Computed values

With PBEsol+DMFT, we obtain for TiTa2W3 [Cmm2] a largest persistent d-electron local moment in the paramagnet of 0.244 Bohr magnetons, a largest instantaneous d-shell magnetic moment of 1.647 Bohr magnetons and a ratio of the quasiparticle effective mass to the band mass of 1.087. With PBEsol+DMFT, we obtain for Co$_3$RhFe$_2$Ga$_2$ [Fmmm, #69] a largest persistent d-electron local moment in the paramagnet of 2.622 Bohr magnetons and a largest instantaneous d-shell magnetic moment of 2.815 Bohr magnetons. Calculations on TaW$_2$MoP$_4$ [Pmm2, #25] with PBEsol+DMFT yield a largest persistent d-electron local moment in the paramagnet of 0.121 Bohr magnetons, a largest instantaneous d-shell magnetic moment of 1.733 Bohr magnetons and a ratio of the quasiparticle effective mass to the band mass of 1.032. With PBEsol+DMFT, we obtain for YRuIr [Imma, #74] (+1.5% biaxial strain in the (001) plane) a largest persistent d-electron local moment in the paramagnet of 0.216 Bohr magnetons, a largest instantaneous d-shell magnetic moment of 1.576 Bohr magnetons and a ratio of the quasiparticle effective mass to the band mass of 1.151. With PBEsol+DMFT, we obtain for rock-salt CrC a largest persistent d-electron local moment in the paramagnet of 0.724 Bohr magnetons, a largest instantaneous d-shell magnetic moment of 2.027 Bohr magnetons and a ratio of the quasiparticle effective mass to the band mass of 1.757. Calculations on La$_2$Fe$_2$O$_3$S$_2$ [I4/mmm, #139] with PBEsol+DMFT yield a largest persistent d-electron local moment in the paramagnet of 3.789 Bohr magnetons and a largest instantaneous d-shell magnetic moment of 3.820 Bohr magnetons. Calculations on TiMoWAl [P4mm, #99] with PBEsol+DMFT yield a largest persistent d-electron local moment in the paramagnet of 0.109 Bohr magnetons, a largest instantaneous d-shell magnetic moment of 1.749 Bohr magnetons and a ratio of the quasiparticle effective mass to the band mass of 1.109. Calculations on NaAlVO4 [I-4] with PBEsol+DMFT yield a largest persistent d-electron local moment in the paramagnet of 0.969 Bohr magnetons and a largest instantaneous d-shell magnetic moment of 1.534 Bohr magnetons. Calculations on ZrTiCu [I4mm, #107] with PBEsol+DMFT yield a largest persistent d-electron local moment in the paramagnet of 0.112 Bohr magnetons, a largest instantaneous d-shell magnetic moment of 1.655 Bohr magnetons and a ratio of the quasiparticle effective mass to the band mass of 1.092. With PBEsol+DMFT, we obtain for CoCuAl$_2$ [P4/mmm, #123] (on the lattice of TiCuAl2) a largest persistent d-electron local moment in the paramagnet of 0.420 Bohr magnetons, a largest instantaneous d-shell magnetic moment of 1.443 Bohr magnetons and a ratio of the quasiparticle effective mass to the band mass of 1.576. With PBEsol+DMFT, we obtain for Ta5V [Cmmm] a largest persistent d-electron local moment in the paramagnet of 0.534 Bohr magnetons, a largest instantaneous d-shell magnetic moment of 1.936 Bohr magnetons and a ratio of the quasiparticle effective mass to the band mass of 1.133. Calculations on ZrRh$_3$ [Pm$\bar{3}$m, #221] (on the lattice of TiRh3) with PBEsol+DMFT yield a largest persistent d-electron local moment in the paramagnet of 0.038 Bohr magnetons, a largest instantaneous d-shell magnetic moment of 1.239 Bohr magnetons and a ratio of the quasiparticle effective mass to the band mass of 1.098. With PBEsol+DMFT, we obtain for alpha-V$_2$O$_5$ (-1% biaxial strain in the (001) plane) a largest persistent d-electron local moment in the paramagnet of 0.028 Bohr magnetons and a largest instantaneous d-shell magnetic moment of 1.462 Bohr magnetons. Calculations on Mn$_2$Fe$_3$ [C2/m, #12] with PBEsol+DMFT yield a largest persistent d-electron local moment in the paramagnet of 1.527 Bohr magnetons and a largest instantaneous d-shell magnetic moment of 2.409 Bohr magnetons. Calculations on Cr2AlB2 [Cmmm] with PBEsol+DMFT yield a largest persistent d-electron local moment in the paramagnet of 0.230 Bohr magnetons, a largest instantaneous d-shell magnetic moment of 1.879 Bohr magnetons and a ratio of the quasiparticle effective mass to the band mass of 1.296. Calculations on HfTiAg$_2$ [P4mm, #99] with PBEsol+DMFT yield a largest persistent d-electron local moment in the paramagnet of 0.115 Bohr magnetons, a largest instantaneous d-shell magnetic moment of 1.667 Bohr magnetons and a ratio of the quasiparticle effective mass to the band mass of 1.096. With PBEsol+DMFT, we obtain for TaNiAl [Imma, #74] (on the lattice of TaAgAl) a largest persistent d-electron local moment in the paramagnet of 0.155 Bohr magnetons, a largest instantaneous d-shell magnetic moment of 1.054 Bohr magnetons and a ratio of the quasiparticle effective mass to the band mass of 1.238. Calculations on ZrNbN2 [Pmmn] with PBEsol+DMFT yield a largest persistent d-electron local moment in the paramagnet of 0.083 Bohr magnetons, a largest instantaneous d-shell magnetic moment of 1.605 Bohr magnetons and a ratio of the quasiparticle effective mass to the band mass of 1.077. Calculations on Hf$_2$MoCu [P4/mmm, #123] with PBEsol+DMFT yield a largest persistent d-electron local moment in the paramagnet of 0.126 Bohr magnetons, a largest instantaneous d-shell magnetic moment of 1.706 Bohr magnetons and a ratio of the quasiparticle effective mass to the band mass of 1.042. With PBEsol+DMFT, we obtain for Sr$_2$CuS$_3$ [Immm, #71] a largest persistent d-electron local moment in the paramagnet of 0.029 Bohr magnetons, a largest instantaneous d-shell magnetic moment of 0.480 Bohr magnetons and a ratio of the quasiparticle effective mass to the band mass of 1.014. With PBEsol+DMFT, we obtain for HfRh$_2$Pt [P4/mmm, #123] a largest persistent d-electron local moment in the paramagnet of 0.089 Bohr magnetons, a largest instantaneous d-shell magnetic moment of 1.236 Bohr magnetons and a ratio of the quasiparticle effective mass to the band mass of 1.115. Calculations on Sr$_2$MnO$_2$Cl$_2$ [I4/mmm, #139] (+1.6% uniaxial strain along [001]) with PBEsol+DMFT yield a largest persistent d-electron local moment in the paramagnet of 4.788 Bohr magnetons and a largest instantaneous d-shell magnetic moment of 4.810 Bohr magnetons. With PBEsol+DMFT, we obtain for Zr2MoAu [P4/mmm] a largest persistent d-electron local moment in the paramagnet of 0.087 Bohr magnetons, a largest instantaneous d-shell magnetic moment of 1.703 Bohr magnetons and a ratio of the quasiparticle effective mass to the band mass of 1.037. Calculations on CoCN$_2$ [P6$_3$/mmc, #194] with PBEsol+DMFT yield a largest persistent d-electron local moment in the paramagnet of 0.301 Bohr magnetons, a largest instantaneous d-shell magnetic moment of 1.329 Bohr magnetons and a ratio of the quasiparticle effective mass to the band mass of 1.622. With PBEsol+DMFT, we obtain for MnCr$_2$Se$_4$ [P$\bar{1}$, #2] (-3% biaxial strain in the (001) plane, other dimensions held) a largest persistent d-electron local moment in the paramagnet of 4.437 Bohr magnetons and a largest instantaneous d-shell magnetic moment of 4.507 Bohr magnetons. Calculations on Ti$_3$N [P6$_3$22, #182] with PBEsol+DMFT yield a largest persistent d-electron local moment in the paramagnet of 0.090 Bohr magnetons, a largest instantaneous d-shell magnetic moment of 1.597 Bohr magnetons and a ratio of the quasiparticle effective mass to the band mass of 1.224. With PBEsol+DMFT, we obtain for ScTi$_2$N [Cmmm, #65] a largest persistent d-electron local moment in the paramagnet of 0.130 Bohr magnetons, a largest instantaneous d-shell magnetic moment of 1.591 Bohr magnetons and a ratio of the quasiparticle effective mass to the band mass of 1.165. With PBEsol+DMFT, we obtain for SnRuGe [F$\bar{4}$3m, #216] a largest persistent d-electron local moment in the paramagnet of 0.129 Bohr magnetons, a largest instantaneous d-shell magnetic moment of 1.409 Bohr magnetons and a ratio of the quasiparticle effective mass to the band mass of 1.125. With PBEsol+DMFT, we obtain for Fe$_5$Ga [C2/m, #12] a largest persistent d-electron local moment in the paramagnet of 1.973 Bohr magnetons and a largest instantaneous d-shell magnetic moment of 2.430 Bohr magnetons. Calculations on La$_2$Ni$_4$AsPN$_2$ [Amm2, #38] with PBEsol+DMFT yield a largest persistent d-electron local moment in the paramagnet of 0.115 Bohr magnetons, a largest instantaneous d-shell magnetic moment of 1.060 Bohr magnetons and a ratio of the quasiparticle effective mass to the band mass of 1.390. With PBEsol+DMFT, we obtain for W$_2$V$_2$SSe$_7$ [P3m1, #156] (on the lattice of W2Mo2SSe7) a largest persistent d-electron local moment in the paramagnet of 0.567 Bohr magnetons, a largest instantaneous d-shell magnetic moment of 1.867 Bohr magnetons and a ratio of the quasiparticle effective mass to the band mass of 1.534. With PBEsol+DMFT, we obtain for Ta5Cr [P4/mmm] a largest persistent d-electron local moment in the paramagnet of 0.483 Bohr magnetons, a largest instantaneous d-shell magnetic moment of 1.966 Bohr magnetons and a ratio of the quasiparticle effective mass to the band mass of 1.132.